Formula  Space group  Case  Theory  Remark  Substitution energy [eV]
CuBiHfS4  Imma  Ti substituting for Hf, 1 in 4  r²SCAN  -  1.0
Mg<sub>3</sub>RhPd<sub>2</sub>Ga<sub>3</sub>  P-62m, hexagonal  lithium atom occupying a magnesium lattice site, 1/9 substitution  r²SCAN+SOC  doubtful: it includes the strain energy of another functional's geometry  0.2
La<sub>2</sub>IrPt<sub>3</sub>Si<sub>4</sub>  P-4m2, tetragonal  palladium atom occupying a platinum lattice site (4-fold site), 1/12 substitution  r²SCAN+rVV10  -  0.4
CrB-type zirconium monosilicide  -  indium atom occupying a silicon lattice site, 1/12 substitution  DFT-LDA  doubtful: it includes the strain energy of another functional's geometry  1.8
H<sub>4</sub>Pb<sub>2</sub>CuO<sub>4</sub>Cl<sub>2</sub>  P4mm, tetragonal  sulfur atom occupying a chlorine lattice site (1-fold site), 1/4 substitution  HSE  -  2.9
MgTaRuIr  F-43m, cubic  aluminum atom occupying a magnesium lattice site, 1/8 substitution  r²SCAN  doubtful  -0.8
NbWMoSe<sub>6</sub>  Cm, monoclinic  bismuth atom occupying a selenium lattice site (site 3 of 6), 1/18 substitution  rVV10  -  2.0
TaW  P4/nmm  Pb substituting for Ta, 1 in 16  PET-OMat-S (machine-learned potential)  -  2.5
MgZrAuAg  F-43m, cubic  tantalum atom occupying a zirconium lattice site, 1/8 substitution  PET-OMat-S (machine-learned potential)  -  1.7
HfTiGe<sub>2</sub>O<sub>8</sub>  Pm, monoclinic  fluorine atom occupying an oxygen lattice site (site 7 of 8), 1/32 substitution  GGA-PBEsol  -  0.0
Y<sub>3</sub>NbRu<sub>4</sub>  P4/mmm, tetragonal  iridium atom occupying a ruthenium lattice site (8-fold site), 1/16 substitution  GGA-PBEsol  -  -1.1
BaPdZn<sub>2</sub>  Cmcm, orthorhombic  silver atom occupying a palladium lattice site, 1/8 substitution  SevenNet-0 (machine-learned potential)  doubtful: it relaxed to a cell whose proportions differ from the given one's by over 8%  1.0
Ca<sub>3</sub>Mg<sub>2</sub>Al<sub>7</sub>  C2/m, monoclinic  gallium atom occupying an aluminum lattice site (6-fold site), 1/21 substitution  OFR2  doubtful: it includes the strain energy of another functional's geometry  -0.1
tritin tetroxide  P2<sub>1</sub>/c, monoclinic  ruthenium atom occupying a tin lattice site (3-fold site), 1/12 substitution  HSE  doubtful: it includes the strain energy of another functional's geometry  3.7
LiSb3O8  P21/c  Zn substituting for Li, 1 in 4  DFT-LDA  doubtful: it includes the strain energy of another functional's geometry  0.9
Ba2ScZrO6  Fm-3m  Ti substituting for Zr, 1 in 4  HSE  -  0.1
MgRh<sub>2</sub>Pt  P4/mmm, tetragonal  calcium atom occupying a magnesium lattice site, 1/8 substitution  r²SCAN+SOC  -  0.5
GaAl<sub>5</sub>P<sub>6</sub>  P-4m2, tetragonal  germanium atom occupying an aluminum lattice site (site 3 of 3), 1/20 substitution  GGA-PBEsol  -  1.7
Ni<sub>6</sub>SnSe<sub>2</sub>  Cm, monoclinic  indium atom occupying a tin lattice site, 1/4 substitution  PET-OMat-S (machine-learned potential)  -  0.4
Cu<sub>2</sub>Al<sub>3</sub>  P-3m1, trigonal  tantalum atom occupying an aluminum lattice site (6-fold site), 1/27 substitution  GGA-PBEsol  -  1.9
BaPd<sub>2</sub>Al<sub>3</sub>  P6/mmm, hexagonal  copper atom occupying a palladium lattice site, 1/12 substitution  PET-OMat-S (machine-learned potential)  -  1.1
ordered Sn<sub>0.2</sub>Si<sub>0.8</sub>C  Cm, monoclinic  germanium atom occupying a silicon lattice site (site 1 of 4), 1/12 substitution  WC  doubtful: it includes the strain energy of another functional's geometry  1.3
MnFeBr4  R-3m  S substituting for Br (next to 3 Mn), 1 in 16  r²SCAN+rVV10  doubtful: the cells may be in different spin or electronic states, so their differences needn't come from the stated change  1.2
MgCo6P4  P-6m2  Cl substituting for P (9-fold site), 1 in 12  DFT-LDA  doubtful: it includes the strain energy of another functional's geometry  4.5
BaAu3Si  C2/m  Hf substituting for Ba, 1 in 6  HSE  -  2.2
CaSb  P-62m, hexagonal  bismuth atom occupying an antimony lattice site (site 2 of 2), 1/18 substitution  optB86b-vdW  doubtful: it includes the strain energy of another functional's geometry  0.3
Cd<sub>5</sub>Hg<sub>3</sub>Se<sub>6</sub>Te<sub>2</sub>  P1, triclinic  bismuth atom occupying a tellurium lattice site (next to 2 Cd and 2 Hg), 1/4 substitution  PET-OMat-S (machine-learned potential)  -  1.4
TaRh  P4/nmm, tetragonal  molybdenum atom occupying a tantalum lattice site, 1/16 substitution  r²SCAN  -  0.8
Mg<sub>5</sub>ZnGa<sub>6</sub>  Immm, orthorhombic  aluminum atom occupying a magnesium lattice site (site 1 of 3), 1/15 substitution  DFT-LDA  doubtful: it includes the strain energy of another functional's geometry  0.3
InGa<sub>3</sub>PSb<sub>3</sub>  P1, triclinic  germanium atom occupying an antimony lattice site (next to 3 Ga and 1 In), 1/12 substitution  GGA-PBEsol  -  0.3
Zr<sub>5</sub>P<sub>2</sub>Se<sub>4</sub>  C2/m, monoclinic  scandium atom occupying a zirconium lattice site (site 1 of 3), 1/15 substitution  HSE06+D3(BJ)  -  -0.5
Ti2V2GeSi  P4mm  Mo substituting for V, 1 in 8  r²SCAN  -  0.3